First-principles data

Ag2SiTeSe2 in Cmc21, orthorhombic; LDA; volume: 25 Å³ per atom